First-principles data

Crystal, Space group, System, Theory, Remark, Result
an extra P atom in amorphous Ti37Al27C36, -, "relaxed from the largest voids, mean over sites", DFT-r2SCAN, a learned potential made the glass, "magnetic moment of P at rest (not at a saddle point) 0.0 Bohr magnetons; shortest P–X distance (X = any atom), relaxed geometry 2.27 Å"
Ti, P6₃/mmc, phosphorus on the titanium sublattice at the γ_us configuration for (10-10) slip by 1/3[-12-10], DFT-r2SCAN, this method probably overstates the magnetism, magnetic moment of the phosphorus atom on the lattice site closest to the fault 0.03 Bohr magnetons; μ(P) far from the fault 0.00 Bohr magnetons